Calculated properties

digallium pentatelluride (space group I4/m), cadmium incorporated on the tellurium sublattice (4-fold site), 1/20 substitution; r²SCAN; a-axis length: 8.173 Å; lattice constant c: 6.896 Å; average bond length at the dopant site (4 nearest neighbors): 2.986 Å; relative change in volume per atom: 0.190 %
chromium diboride (space group P6₃/mmc), neutral chromium-on-boron antisite (site 2 of 3), 48-atom host supercell; r²SCAN; near-Fermi-level density of states (DOS, window half-width ≈ 0.4 eV): 0.361 states/eV per atom
intermetallic TiNi₃Zn₂ (space group P3̄m1); r2SCAN+rVV10; formation enthalpy: -0.35 eV per atom
intermetallic Sc₃Pd₂Zn (space group P4/mmm), (110) face, film thickness 7.0 Å; PBEsol; γ_surf: 1.40 J/m^2
intermetallic MoCo₈ (space group I4/mmm); r²SCAN; near-Fermi-level density of states (DOS, window half-width ≈ 0.4 eV): 1.000 states/eV per atom; spin polarization ratio near the Fermi energy: -28.19 %; highest spin moment of any atom: 1.801 μB
lithium palladium iodide Li₂PdI₆, potassium incorporated on the lithium sublattice in a sheet, 1/8 substitution; HSE06; calculated largest spacing between adjacent energy levels near the Fermi level: 1.485 eV; calculated HOMO-LUMO gap: 1.485 eV
intermetallic Ni₂AgAl₃ (space group P4/mmm), neutral nickel-on-silver antisite, 24-site supercell, all Δμ = 0 relative to the elemental phases; PBEsol; formation energy E_f: -0.55 eV
S₄Se₄Ti₃Zr, two-dimensional crystal; GFN1-xTB (tight binding) (remark: doubtful: the cell and its end members may not have kept one structure); mixing enthalpy ΔH_mix with respect to TiSSe and ZrSSe in the same 2D structure: -42.20 meV atom⁻¹
InSbNb2O8 (space group C2); WC; orientationally averaged effective hole mass (harmonic average): 1.185 m_e
nickel rhodium fluoride NiRhF₆ (space group P312), neutral fluorine vacancy defect, 24-site supercell, all Δμ = 0 relative to the elemental phases; r²SCAN; formation energy E_f: 3.27 eV
sodium yttrium oxide (space group C2/c), neutral sodium vacancy defect (site 2 of 2), 32-atom host supercell; r²SCAN; net spin magnetisation per cell: 1 μB; highest spin moment of any atom: 0.187 μB
intermetallic ScNi₂Al₂ (space group P4/nmm), (100) face, film thickness 3.8 Å; r2SCAN-L; E_vac − EF: 3.93 eV
tistarite (dititanium trioxide), iridium incorporated on the titanium sublattice, 1/16 substitution; HSE06 (remark: doubtful: a missing or small moment may come from starting with too little spin, or none); ΔE_sub: 7.45 eV
intermetallic TiCoAl (space group Cmcm), (001) face, film thickness 6.0 Å; PBEsol; near-Fermi-level density of states (DOS, window half-width ≈ 0.2 eV): 0.901 states/eV per atom
strontium ruthenium silicide SrRuSi₃ (space group I4mm), neutral silicon-on-ruthenium antisite, 25-atom host supercell; HSE06; near-Fermi-level density of states (DOS, window half-width ≈ 0.4 eV): 0.323 states/eV per atom
La3Cu4P4O2 (space group I4/mmm), (101) surface, 3.9 Å film; N12 (remark: doubtful); E_vac − EF: 4.08 eV